First-principles data

1. monoclinic HfO2 (space group P21/c), Zr on Hf's site next to interstitial Cu, charge 0, spin 1/2, about C1 symmetry, nucleus: Hf with 7 O at 2.07 to 2.27 Å and 1 Cu at 2.72 Å, 3.39 Å from the atom with the most spin: DFT-HSE06 (remark: hardly checked against measurements for such a metal; this charge is never the stable one; the isotropic part lacks core polarization) smallest-magnitude principal value of the ¹⁷⁷Hf hyperfine tensor -3.80 MHz, hafnium-177 hyperfine interaction tensor eigenvalue with the middle absolute value -10.6 MHz, ¹⁷⁷Hf HFC principal value A_ii (greatest in magnitude) -12.8 MHz